Calculated properties

Q: What does r2SCAN+U give for chromium niobate (CrNbO4) [I41md] (T/K = 300)?
A: The phonon frequency below which 50% of the heat is carried is 92 cm^-1 and the phonon frequency below which 90% of the heat is carried is 247 cm^-1.

Q: What does r2SCAN give for Li2HfF6 [P-31m] (at 300 K)?
A: The phonon frequency below which 50% of the heat is carried is 70 cm^-1 and the phonon frequency below which 90% of the heat is carried is 212 cm^-1.

Task: estimate the r2SCAN+rVV10 result for Ba3Se2S [P-3m1] (T/K = 300).
Answer: phonon frequency below which 50% of the heat is carried 53 cm^-1 and phonon frequency below which 90% of the heat is carried 91 cm^-1

Q: What does r2SCAN give for ordered Ga0.875Al0.125As [F-43m] (T/K = 600)?
A: The phonon frequency below which 50% of the heat is carried is 52 cm^-1 and the phonon frequency below which 90% of the heat is carried is 110 cm^-1.

Task: estimate the r2SCAN+rVV10 result for YPSe2S2 [P-1] (T/K = 300).
Answer: phonon frequency below which 50% of the heat is carried 33 cm^-1 and phonon frequency below which 90% of the heat is carried 98 cm^-1

Task: estimate the r2SCAN+rVV10 result for SrGaAlTe4 [P4/nbm] (at 300 K).
Answer: phonon frequency below which 50% of the heat is carried 32 cm^-1 and phonon frequency below which 90% of the heat is carried 84 cm^-1

Q: What does r2SCAN give for double perovskite cesium sodium yttrium fluoride (T/K = 300)?
A: The phonon frequency below which 50% of the heat is carried is 42 cm^-1 and the phonon frequency below which 90% of the heat is carried is 182 cm^-1.

Task: estimate the r2SCAN result for CoSn-type iron monostannide (T/K = 300).
Answer: phonon frequency below which 50% of the heat is carried 66 cm^-1 and phonon frequency below which 90% of the heat is carried 209 cm^-1

Q: What does r2SCAN+U give for Mn2SiO4 [Pnma] (at 600 K)?
A: The phonon frequency below which 50% of the heat is carried is 70 cm^-1 and the phonon frequency below which 90% of the heat is carried is 326 cm^-1.

Q: What does r2SCAN+rVV10 give for rock-salt barium telluride [Fm-3m] (T/K = 300)?
A: The phonon frequency below which 50% of the heat is carried is 55 cm^-1 and the phonon frequency below which 90% of the heat is carried is 88 cm^-1.

Q: What does r2SCAN give for zinc tantalate (ZnTa2O6) [P321] (T/K = 300)?
A: The phonon frequency below which 50% of the heat is carried is 53 cm^-1 and the phonon frequency below which 90% of the heat is carried is 169 cm^-1.

Task: estimate the r2SCAN+U result for GaZrMoO6 [P42nm] (T/K = 300).
Answer: phonon frequency below which 50% of the heat is carried 89 cm^-1 and phonon frequency below which 90% of the heat is carried 221 cm^-1

Task: estimate the r2SCAN result for Be2SeS [P-4m2] (at 300 K).
Answer: phonon frequency below which 50% of the heat is carried 86 cm^-1 and phonon frequency below which 90% of the heat is carried 206 cm^-1

Task: estimate the r2SCAN+rVV10 result for BaCaAg2As2 [P-3m1] (T/K = 300).
Answer: phonon frequency below which 50% of the heat is carried 47 cm^-1 and phonon frequency below which 90% of the heat is carried 92 cm^-1

Q: What does r2SCAN give for indium(III) sulfide (In2S3) [I41/amd] (T/K = 600)?
A: The phonon frequency below which 50% of the heat is carried is 27 cm^-1 and the phonon frequency below which 90% of the heat is carried is 81 cm^-1.

Task: estimate the r2SCAN result for orthorhombic Y3Ge5 (T/K = 600).
Answer: phonon frequency below which 50% of the heat is carried 38 cm^-1 and phonon frequency below which 90% of the heat is carried 139 cm^-1

Q: What does r2SCAN give for NaInSi2O6 [C2/c] (T/K = 300)?
A: The phonon frequency below which 50% of the heat is carried is 68 cm^-1 and the phonon frequency below which 90% of the heat is carried is 317 cm^-1.

Q: What does r2SCAN+rVV10 give for strontium selenogallate (SrGa2Se4) [Cccm] (T/K = 600)?
A: The phonon frequency below which 50% of the heat is carried is 39 cm^-1 and the phonon frequency below which 90% of the heat is carried is 116 cm^-1.

Task: estimate the r2SCAN+rVV10 result for CdSnAsP [R3m] (T/K = 300).
Answer: phonon frequency below which 50% of the heat is carried 35 cm^-1 and phonon frequency below which 90% of the heat is carried 79 cm^-1

Q: What does r2SCAN give for Ca3Al2N4 [Pnna] (at 300 K)?
A: The phonon frequency below which 50% of the heat is carried is 85 cm^-1 and the phonon frequency below which 90% of the heat is carried is 376 cm^-1.

Task: estimate the r2SCAN result for Ca2MgBiN [P4/mmm] (at 300 K).
Answer: phonon frequency below which 50% of the heat is carried 57 cm^-1 and phonon frequency below which 90% of the heat is carried 254 cm^-1

Q: What does r2SCAN give for Sr2P2TeO9 [P-1] (T/K = 300)?
A: The phonon frequency below which 50% of the heat is carried is 44 cm^-1 and the phonon frequency below which 90% of the heat is carried is 170 cm^-1.

Q: What does r2SCAN give for ZrNb3O6 [R-3] (at 300 K)?
A: The phonon frequency below which 50% of the heat is carried is 55 cm^-1 and the phonon frequency below which 90% of the heat is carried is 113 cm^-1.

Q: What does r2SCAN+rVV10 give for SrHfTe3 [C2/m] (T/K = 300)?
A: The phonon frequency below which 50% of the heat is carried is 28 cm^-1 and the phonon frequency below which 90% of the heat is carried is 85 cm^-1.